gas-phase reaction AlH2(OiPr) → AlH + iPrOH
functional: transition-state theory on ωB97M(2)//PBE0-D3(BJ)
remark: not checked against measurements
log10 of the high-pressure-limit rate constant in s⁻¹ at 200 °C: -19.7
log10 of the high-pressure-limit rate constant in s⁻¹ at 300 °C: -13.9
log10 of the high-pressure-limit rate constant in s⁻¹ at 400 °C: -9.8

rutile TiO2 with 2 Ga_Ti and 1 V_O per 8-f.u. cell, lowest-energy configuration found, (101) film coherently strained to RuO2, space group P1, ideal rutile axes
functional: PBEsol on r²SCAN+rVV10 geometries
remark: not checked against measurements; for one orientation of the dopants
average oxygen Born charge along a: -2.84 e
mean Born charge of oxygen in the b direction: -2.72 e
mean Born effective charge Z*cc of O: -3.19 e

dissociative ionization of gas-phase CoHF by electron impact to give CoF⁺ + H + 2e⁻
functional: ωB97M-V//ωB97X-D3(BJ)
remark: not checked against measurements
thermochemical threshold at 0 K: 11.59 eV

4H-SiC, B_C center, 4H, C(k) site, q = -1, defect concentration 1×10²⁰ cm⁻³, free-carrier scattering neglected
functional: r²SCAN + T-matrix and Boltzmann transport
remark: this method missed its lab check on dopants that give free carriers; the defect's scattering is probably a little low; the change in the bonds probably reaches beyond the atoms calculated
average phonon-defect relaxation rate 1/τ at 2 THz, force-constant change only: 0.011 ns⁻¹
average phonon-defect relaxation rate 1/τ at 3 THz, force-constant change only: 0.053 ns⁻¹
average phonon-defect relaxation rate 1/τ at 4 THz, force-constant change only: 0.17 ns⁻¹
average phonon-defect relaxation rate 1/τ at 6 THz, force-constant change only: 1.1 ns⁻¹
average phonon-defect relaxation rate 1/τ at 8 THz, force-constant change only: 7.9 ns⁻¹
average phonon-defect relaxation rate 1/τ at 12 THz, force-constant change only: 18 ns⁻¹

Ga1 In1 O4 Zn1 [P2/m], Ag_i center, ordered-cation model, at the energy minimum of the migration pathway
functional: DFT-r2SCAN
remark: a rival form or path lies close; not checked against measurements
minimum principal component of the elastic dipole tensor, charge state +1, Fermi level at the valence band maximum (positive for expansion): 18.3 eV
intermediate principal value of the elastic dipole tensor (positive = expansive) for charge state +1, Fermi level at the VBM: 19.4 eV
P1 in the +1 charge state for EF = Ev (elastic dipole principal values ordered P1 ≥ P2 ≥ P3, positive for dilatation of the crystal): 32.1 eV

beta-Si3N4, V_N center, charge 0, spin 1/2, on the N site with 3 Si at a mean 1.73 Å, about Cs symmetry, nucleus: Si with 3 N at 1.76 to 1.80 Å, 3.02 Å from the atom with the most spin
functional: r²SCAN on HSE06 geometries
remark: the isotropic part lacks core polarization
isotropic part of the ²⁹Si hyperfine tensor: -165 MHz
anisotropic ²⁹Si hyperfine constant b (A∥ = a + 2b): -12.3 MHz

aqueous equilibrium C4H15N3²⁺ ⇌ C4H14N3⁺ + H⁺, ligand, in any protonation state: diethylenetriamine
functional: ωB97M-V/C-PCM//B3LYP-D4 with no outer waters and a literature proton hydration energy
remark: the same calculation in ωB97M-V/SMD missed its lab check
pK_a at 25 °C: 3.9

the reaction hfac* → CF3CCHC(CF3)O* + O* on Al-terminated θ-CuAl2(001), hfac: hexafluoroacetylacetonate
functional: r²SCAN+rVV10//rev-vdW-DF2
remark: not checked against measurements; the surface itself rearranges
reaction energy with each species adsorbed separately: -1.44 eV